We ran DFT-r2SCAN on CsZr14Ga4Si8Sb2 in Immm and found that its ΔHf is -0.89 eV/atom.

We ran DFT-r2SCAN on CsGaS2-mC16 and found that its ΔHf is -1.25 eV/atom.

We ran DFT-r2SCAN on monoclinic PbZrO4 in P2/c, no. 13 and found that its ΔHf is -2.32 eV/atom.

We ran DFT-r2SCAN on rhombohedral Ni3Al2Si3 in R-3m, no. 166 and found that its ΔHf is -0.52 eV/atom.